Formula & Case & Theory & Remark & Migration barrier of the Al vacancy (along [-101]) [eV] & Migration barrier of the Al vacancy (along [1-21]) [eV] & Migration barrier of the Al self-interstitial (along [-101]) [eV] & Migration barrier of the Al self-interstitial (along [1-21]) [eV] \\
\hline
Al self-diffusion along the coincidence interface of Al(111) with N-terminated TiN(111) & matched at 13:12 surface cells, rotated by 16.1°, TiN strained by -1.7% and -1.7% & RPBE & the same calculation in r2SCAN missed its lab check; an idealized interface; the clean interface may be only metastable & 0.54 & 0.54 & 0.08 & 0.08 \\